When Sc₂AgAsSe₂ (I4̄m2) is calculated with vdW-DF-C09, the frequency of the lowest Γ-point optical mode (negative values denote imaginary frequencies) is 23.71 1/cm.
We ran PET-OMat-S (machine-learned potential) on SnHg₂GeAs₄ (I4̄) (remark: metallic, and in good metals electrons carry most of the heat; the lattice part leaves out scattering by electrons, so may be too high) and found that its frequency of the lowest Γ-point optical mode (negative values denote imaginary frequencies) is 20.20 1/cm, its directionally averaged lattice thermal conductivity κL at 300 K is 1.020 W m⁻¹ K⁻¹, its κL perpendicular to c at 300 K is 1.035 W m⁻¹ K⁻¹, its κL along the c axis at 300 K is 0.992 W m⁻¹ K⁻¹ and its Tr(κL)/3 at 300 K with zero isotopic mass variance is 1.025 W m⁻¹ K⁻¹.
We ran PET-OMAD-S (machine-learned potential) on Cu₃AsSe₄ (I4̄2m) (under uniaxial strain of +1.6% in the [001] direction, other dimensions fixed) and found that its frequency of the lowest Γ-point optical mode (negative values denote imaginary frequencies) is 62.32 1/cm.
Experiment gives unstrained CaSiO3 (wollastonite, P-1) a refractive index of 1.61 (average index) and a size of the birefringence of 0.014 (single crystal, at 589 nm). We ran r²SCAN on cubic CaSiO₃ perovskite ([001] axis strained uniaxially by +2%) and found that its frequency of the lowest Γ-point optical mode (negative values denote imaginary frequencies) is 213.7 1/cm, its mean high-frequency relative permittivity is 3.553, its long-wavelength refractive index n∞ averaged over polarisation directions is 1.885 and its optical birefringence (extraordinary minus ordinary) is 0.009.
When HfRb₂Cl₂I₄ (C2/m) ([100] axis strained uniaxially by -1%) is calculated with HSEsol, the frequency of the lowest Γ-point optical mode (negative values denote imaginary frequencies) is 10.17 1/cm.
We ran PET-OMAD-S (machine-learned potential) on Co₂Ca₂BSi (Immm) (-3% (100) biaxial strain, out-of-plane dimension fixed) and found that its frequency of the lowest Γ-point optical mode (negative values denote imaginary frequencies) is 105.3 1/cm.
We ran r²SCAN on La2Ni3Ge (P-6m2) and found that its frequency of the lowest Γ-point optical mode (negative values denote imaginary frequencies) is 73.72 1/cm.
When MnCr₃Hf₂ (R3̄m) (under uniaxial strain of +3.6% in the [112̄0] direction, other dimensions fixed) is calculated with PET-OMat-S (machine-learned potential), the frequency of the lowest Γ-point optical mode (negative values denote imaginary frequencies) is 146.5 1/cm.
When AuCs₃Cl₂ (I4/mmm) is calculated with MACE-MPA-0 (machine-learned potential), the frequency of the lowest Γ-point optical mode (negative values denote imaginary frequencies) is 20.56 1/cm.
When Bi₂ZnCaBa (Cmc2₁) (+1.5% (001) biaxial strain, out-of-plane dimension fixed) is calculated with GGA-PBEsol, the frequency of the lowest Γ-point optical mode (negative values denote imaginary frequencies) is 39.06 1/cm.
When IrLiTe₂ (P3̄m1) (sheared by +6.75% between the [112̄0] and [11̄00] axes) is calculated with PET-OMAD-S (machine-learned potential), the frequency of the lowest Γ-point optical mode (negative values denote imaginary frequencies) is 138.6 1/cm.
In experiments on CsH (Fm-3m), the refractive index is 1.28 (at 589 nm). We ran GGA-PBEsol on CsH (R3m) and found that its frequency of the lowest Γ-point optical mode (negative values denote imaginary frequencies) is 36.70 1/cm, its mean high-frequency relative permittivity is 3.334, its long-wavelength refractive index n∞ averaged over polarisation directions is 1.826 and its optical birefringence (extraordinary minus ordinary) is 0.047.